Zn₄SbPI₂ (space group I4̄2m), temperature: 900, bands: hse06, carriers: electrons, doping: 19 by phonons at Γ and the response to a field (r2SCAN+rVV10) -> low-frequency dielectric constant used as input to AMSET 11.4, ħω_po 18 meV
Y2TeO6 (space group P321) by hybrid DFT (HSE06) -> calculated direct band gap 5.32 eV